Relaxed structures from a DFT study of the recoil ejection of F from the surface of initially bare Ge(100), with buckled dimers (p(2×2)), then modified (added HF: 4.7 per nm²)

They can include metastable forms, forms that only their symmetry keeps from distorting, and reference structures, such as a clean host or a free molecule. Many lattices were held, and may come from another functional. Learned potentials proposed many of the starting structures, and made any amorphous part.

A slab (6 F, 56 Ge and 22 H atoms), relaxed in r2SCAN with the first 32 atoms held:
84
Lattice="11.3135 0 0 0 11.3135 0 0 0 24.9" pbc="T T F"
H 3.683 0.842 2.007
H 9.322 0.855 2
H 4.815 1.974 2.007
H 10.459 1.992 2
H 0.855 3.665 2
H 6.498 3.683 2.007
H 1.992 4.802 2
H 7.63 4.815 2.007
H 3.665 6.511 2
H 9.34 6.498 2.007
H 4.802 7.649 2
H 10.472 7.63 2.007
H 0.842 9.34 2.007
H 6.511 9.322 2
H 1.974 10.472 2.007
H 7.649 10.459 2
Ge 2.828 0 2.938
Ge 8.485 0 2.938
Ge 0 2.828 2.938
Ge 5.657 2.828 2.938
Ge 2.828 5.657 2.938
Ge 8.485 5.657 2.938
Ge 0 8.485 2.938
Ge 5.657 8.485 2.938
Ge 1.414 1.414 4.353
Ge 7.071 1.414 4.353
Ge 4.243 4.243 4.353
Ge 9.899 4.243 4.353
Ge 1.414 7.071 4.353
Ge 7.071 7.071 4.353
Ge 4.243 9.899 4.353
Ge 9.899 9.899 4.353
Ge 0.001 -0.001 5.753
Ge 8.491 2.823 5.751
Ge 2.802 2.855 5.768
Ge 0.025 5.632 5.772
Ge 5.658 5.656 5.753
Ge 2.834 8.479 5.751
Ge 8.458 8.512 5.768
Ge 5.681 11.289 5.772
Ge 4.24 1.416 7.101
Ge 7.075 4.238 7.148
Ge 9.897 7.073 7.1
Ge 1.418 9.894 7.148
Ge 9.902 1.412 7.171
Ge 4.245 7.069 7.171
Ge 1.416 4.241 7.283
Ge 7.073 9.898 7.283
Ge 2.853 0.021 8.514
Ge 5.635 2.803 8.515
Ge 8.51 5.678 8.514
Ge 11.291 8.46 8.515
Ge 8.532 0.046 8.671
Ge 11.268 2.782 8.672
Ge 2.875 5.703 8.671
Ge 5.611 8.439 8.672
Ge 1.405 1.3 10.01
Ge 7.057 1.502 10.011
Ge 4.356 4.253 10.012
Ge 9.811 4.257 10.012
Ge 7.061 6.957 10.01
Ge 1.4 7.159 10.011
Ge 4.154 9.914 10.012
Ge 10.012 9.91 10.012
F 1.424 4.234 11.089
F 7.081 9.891 11.089
Ge 2.868 2.787 11.257
Ge 7.962 3.351 11.327
Ge 0.021 5.637 11.307
Ge 8.525 8.443 11.257
Ge 2.305 9.007 11.327
Ge 5.678 11.294 11.307
Ge 6.202 5.112 11.351
Ge 0.545 10.769 11.351
F 4.228 1.441 11.641
F 9.885 7.098 11.641
H 8.36 2.952 12.762
H 0.13 5.527 12.828
H 5.791 5.523 12.776
H 2.703 8.609 12.762
H 0.134 11.18 12.776
H 5.787 11.184 12.828
F 2.659 2.971 12.991
F 8.316 8.627 12.991
